Calculated properties

## AgLi₂BrCl₂ [Cmc2₁, orthorhombic]
r2SCAN results
formation enthalpy: -1.50 eV per atom

## Na₃PuO₆H₂ [Fdd2, orthorhombic]
r2SCAN results
formation enthalpy: -1.95 eV per atom

## Al₁₂Ir₆Ca [R3̄m, rhombohedral]
r2SCAN results
formation enthalpy: -0.76 eV per atom

## Ru₂CdO₆ [P3̄1m, trigonal]
r2SCAN results
formation enthalpy: -1.14 eV per atom

## Sr2Sb2O5 [Pnma]
r2SCAN results
formation enthalpy: -2.31 eV per atom

## KSnAsTe3 [P21/m]
r2SCAN+rVV10 results
formation enthalpy: -0.41 eV per atom

## Na2Li2SrBi2 [R-3m]
r2SCAN+rVV10 results
formation enthalpy: -0.74 eV per atom

## RbHg2InF8 [P-1]
r2SCAN results
formation enthalpy: -2.21 eV per atom

## InPd₄Fe [C2/m, monoclinic]
r2SCAN results
formation enthalpy: -0.30 eV per atom

## C8H10N4O2 [P-1]
r2SCAN+rVV10 results
formation enthalpy: -0.03 eV per atom

## Zr₅InS₈ [C2/m, monoclinic]
r2SCAN results
formation enthalpy: -1.66 eV per atom

## Ce₃NCl₃ [P2₁/m, monoclinic]
r2SCAN results
formation enthalpy: -2.06 eV per atom

## MoTiCrO₆ [P4₂nm, tetragonal]
r2SCAN+U results
formation enthalpy: -2.53 eV per atom

## Cs3K3PbI8 [R-3m]
r2SCAN+rVV10 results
formation enthalpy: -1.52 eV per atom

## Re₄V₅ [I4/mmm, tetragonal]
r2SCAN results
formation enthalpy: -0.39 eV per atom

## CrPSe₃ [Pnma, orthorhombic]
r2SCAN+rVV10 results
formation enthalpy: -0.44 eV per atom

## Rh₂Sr₅ [C2/c, monoclinic]
r2SCAN results
formation enthalpy: -0.20 eV per atom

## FrBeF3 [Pnma]
r2SCAN results
formation enthalpy: -3.35 eV per atom

## CrNdAsO [P4/nmm, tetragonal]
r2SCAN results
formation enthalpy: -1.96 eV per atom

## Al₁₂PdSc₄ [Im3̄m, cubic]
r2SCAN results
formation enthalpy: -0.52 eV per atom

## palladium ditelluride [C2/m, monoclinic]
r2SCAN+rVV10 results
formation enthalpy: -0.31 eV per atom
measured: PdTe2 (P-3m1): formation enthalpy -75.75 kJ/mol (298.15 K, solution calorimetry)

## Cu₂LiAsSe₄ [I4̄2m, tetragonal]
r2SCAN results
formation enthalpy: -0.41 eV per atom

## Pt₁₄PdTi [P4/mmm, tetragonal]
r2SCAN results
formation enthalpy: -0.26 eV per atom

## V₂RbBr₈ [P1̄, triclinic]
r2SCAN+U+rVV10 results
formation enthalpy: -1.04 eV per atom